* rutile-type IrO2, (001) slab, d_slab = 7.9 Å: PBE γ_surf 2.5 J m-2